DFT results

Within a learned potential, which relaxed it where DFT didn't, Li₃Gd₃Mg₁₂Ru₂ in No. 123 is found to have a volume from machine-learning force field relaxation without DFT refinement of 21.74 Å^3/atom, an energy of formation from structural optimisation using only a machine-learning force field of -0.090 eV per atom and an energy above hull after MLIP-only relaxation of 10 meV per atom.

Within GGA-PBE, GdLu₃S₆ in No. 146 is found to have a max. atomic moment of 6.88 Bohr magnetons, a magnetization of 0.33 T and an energy by which FM order is favored over the best competing order of 0.0 meV per magnetic atom.

Within r²SCAN, Mn₂Ni₄CuSb in No. 139 is found to have a magnetization M of 1.25 μB/atom.

Within G0W0@r2SCAN (with r2SCAN's spin-orbit coupling added), BiCdO₂I in No. 99 is found to have a theoretical min. direct gap (G0W0, incl. SOC) of 3.05 eV and a theoretical difference between the direct and fundamental band gaps (G0W0+SOC) of 0.21 eV.

Within r2SCAN+rVV10 with independent particles and HSE06's gap, where absorption reaches 1 per μm, scandium sesquichloride (Sc₂Cl₃) in No. 12 (gap: HSE06, wavelength: 589, thickness: 500) (remark: by direct transitions alone, 0.05 eV above the indirect gap) is found to have a photon energy at α = 1 × 10⁴ cm⁻¹ of 1.12 eV.

ThCr2Si2-type SrCo2P2 in I4/mmm was studied in r²SCAN, where its theoretical E_gap equals 0.00 eV.

Within r²SCAN, ReB2-type manganese diboride is found to have a max. atomic moment of 0.60 Bohr magnetons, a magnetization of 0.00 T, an absolute spin polarisation at the Fermi level of 0.0 % and an energy by which FM order is favored over the best competing order of -11 meV per magnetic atom. Experimentally, MnB2 (AlB2 type, P6/mmm) has a saturation moment per atom of 0.0833 μB (bulk magnetic measurements). Experimentally, MnB2 (P6/mmm) has an ordered moment of 2.6 μB (for Mn, 77 K).

Si₂NH₇ in No. 4 was studied in HSE, where its theoretical lowest direct bandgap equals 5.94 eV.

AsSeI in P3m1 was studied in r2SCAN+rVV10, where its magnetization M equals 0.00 μB/atom.

CsBaLa₃Sb₂TeSeS in No. 160 was studied in HSE, where its theoretical lowest direct bandgap equals 1.35 eV and its ρ equals 5.27 g/cm3.

Ba₄Au₃Tl in No. 229 was studied in GGA-PBE, where its cell volume per atom equals 34.2 Å^3/atom.

cesium dicyanamide (CsC₂N₃) in No. 1 was studied in HSE, where its theoretical E_gap equals 3.37 eV.

Y₂CuTe₃I in No. 156 was studied in r2SCAN+rVV10, where its ρ equals 5.62 g/cm3, its energy relative to the most stable decomposition products equals 58 meV per atom and its E_coh equals 4.38 eV per atom.

Cs₃TlF₆ in No. 139 was studied in r²SCAN, where its ρ equals 4.87 g/cm3, its energy relative to the most stable decomposition products equals 66 meV per atom and its E_coh equals 3.52 eV per atom.

CuCo₆O₇ in No. 12 was studied in r2SCAN+U, where its magnetization M equals 0.00 μB/atom.

Within r²SCAN, VCoNi2 in Cmcm (no spin) is found to have a rigidity modulus of 110 GPa and an elastic modulus (E) of 289 GPa.